Simulation summary

Within r²SCAN, heavily O-doped GaAlAs$_2$ (P-4m2) with 1.56% substitution on the As sublattice (3.4×10²⁰ cm⁻³) (ordered alloy, periodic array of neutral dopants, at the undoped r2SCAN lattice, site symmetry mm2, no spin-orbit coupling) (remark: not checked against measurements; another form is close in energy, and other methods may prefer it) is found to have a computed average minority-spin in-gap impurity band energy relative to the VBM of 1.35 eV, a computed bottom of the in-gap minority-spin impurity band, measured from the valence band maximum of 0.98 eV, a computed height of the minority-spin in-gap dopant band top above the VB edge of 1.51 eV, an occupancy of the minority-spin in-gap impurity band of 2 %, an O contribution to the minority-spin impurity band in the band gap of 7 % and a proportion of the impurity-induced minority-spin gap states on the oxygen atom's nearest neighbours of 40 %.
hexagonal 2H-MoTe$_2$ (P63/mmc) with Mo sites 4.17% occupied by Hf (5.4×10²⁰ dopants/cm³) (3D bulk layered phase, charge-neutral ordered dopants, undoped r2SCAN+rVV10 cell, mm2 dopant site, no spin-orbit) was studied in LAK on r2SCAN+rVV10 geometries (remark: not checked against measurements; another form is close in energy, and other methods may prefer it), where its computed average minority-spin in-gap impurity band energy relative to the VBM equals 0.23 eV, its computed bottom of the in-gap minority-spin impurity band, measured from the valence band maximum equals 0.19 eV, its computed height of the minority-spin in-gap dopant band top above the VB edge equals 0.30 eV, its occupancy of the minority-spin in-gap impurity band equals 0.0 %, its Hf contribution to the minority-spin impurity band in the band gap equals 8 % and its proportion of the impurity-induced minority-spin gap states on the hafnium atom's nearest neighbours equals 7 %.
4H-SiC (P63mc) with Zn on 1.56% of the Si sites (7.6×10²⁰ cm⁻³) (periodic array of neutral dopants, site beside 4 C (hexagonal), at the undoped r2SCAN lattice, site symmetry 3m, no spin-orbit coupling) was studied in TASK on r2SCAN geometries (remark: not checked against measurements; another form is close in energy, and other methods may prefer it; the valence band edge is ill-defined), where its computed average minority-spin in-gap impurity band energy relative to the VBM equals 0.28 eV, its computed bottom of the in-gap minority-spin impurity band, measured from the valence band maximum equals 0.01 eV, its computed height of the minority-spin in-gap dopant band top above the VB edge equals 0.55 eV, its occupancy of the minority-spin in-gap impurity band equals 34 %, its Zn contribution to the minority-spin impurity band in the band gap equals 16 % and its proportion of the impurity-induced minority-spin gap states on the zinc atom's nearest neighbours equals 37 %.
InAlP2 (P-4m2) with C on 12.5% of the Al sites (1.4×10²¹ cm⁻³) (ordered alloy, periodic array of neutral dopants, at the undoped r2SCAN lattice, site symmetry m, no spin-orbit coupling) was studied in r²SCAN (remark: not checked against measurements; another form is close in energy, and other methods may prefer it; the valence band edge is ill-defined), where its computed average minority-spin in-gap impurity band energy relative to the VBM equals 1.48 eV, its computed bottom of the in-gap minority-spin impurity band, measured from the valence band maximum equals 1.30 eV, its computed height of the minority-spin in-gap dopant band top above the VB edge equals 1.56 eV, its occupancy of the minority-spin in-gap impurity band equals 0.0 %, its C contribution to the minority-spin impurity band in the band gap equals 29 % and its proportion of the impurity-induced minority-spin gap states on the carbon atom's nearest neighbours equals 19 %.